Simulation summary

Task: estimate the rMS-RPBEl result for the (100) facet of monoclinic Si2CGe (space group C2) (12.0 Å thick film).
Answer: ionization potential 4.9 eV

Q: What does HLE17 give for a sheet of RhPCl2 (space group P3m1) (2 layers) (remark: doubtful)?
A: The electron affinity is 7.8 eV.

Task: estimate the HSE06 result for monoclinic Ca6O5F (space group C2/m).
Answer: computed band gap 0.0 eV

Q: What does HSE06 give for the (100) facet of orthorhombic ZrTi2GeO8 (space group Cmm2) (9.7 Å thick film)?
A: The computed band gap is 3.0 eV.

Task: estimate the HSE06 result for rhombohedral SrCaNF (space group R3m).
Answer: computed band gap 2.9 eV

Task: estimate the PBEsol result for a neutral Zr vacancy (14-fold site) in Zr3PtN (space group Cmcm) (30-atom cell, from the pure elements).
Answer: formation energy 4.1 eV

Task: estimate the PET-OMAD-S (machine-learned potential) result for Pd3Te4 (space group Fd-3m).
Answer: bulk modulus 84 GPa

Q: What does SevenNet-l3i5 (machine-learned potential) give for a neutral missing In atom (site 1 of 2) in orthorhombic In3Ga5As8 (space group Fmm2) (32-atom supercell, elemental reference states)?
A: The formation energy is 1.7 eV.

Q: What does HSE06 give for Rb on the Ba site in rhombohedral Ba2Pt6GaGe (space group R-3m) (1 of 6 replaced)?
A: The density of states within about 0.4 eV of the Fermi level is 0.295 states/eV per atom.

Task: estimate the r2SCAN result for monoclinic La2Fe2CSi2 (space group C2/m).
Answer: volume 18 Å³/atom

Task: estimate the PBEsol result for the (001) facet of monoclinic yttrium disulfide (YS2) (space group P2_1/c) (11.6 Å thick film).
Answer: electron affinity 3.9 eV

Task: estimate the r2SCAN result for the (11-20) facet of rhombohedral BaRhCu2 (space group R3m) (8.6 Å thick film).
Answer: density of states within about 0.2 eV of the Fermi level 0.504 states/eV per atom